Simulation summary

Q: What does DFT (PBE) give for the (001) surface of PtS2 (Pnnm) (9.2 Å film) (remark: doubtful: it includes the strain energy of another functional's geometry)?
A: The surface energy σ is 0.46 J/m².

Q: What does PET-MAD-S 1.6 (machine-learned potential) give for a neutral iridium vacancy in IrTe₂ (iridium ditelluride) (P3̄m1, No. 164) (27-atom cell, Ir-rich growth conditions) (remark: doubtful: it includes the strain energy of another functional's geometry)?
A: The E_f is 1.70 eV.